Calculated properties

Compound & Space group & Case & Theory & Surface energy per unit area [J/m²] \\
\hline
In4GaSbAs4(312) surface & I-4 & - & r2SCAN meta-GGA & 0.55 \\
AgCu4ZnO8 & Cm & (310) surface & r2SCAN meta-GGA & 0.93 \\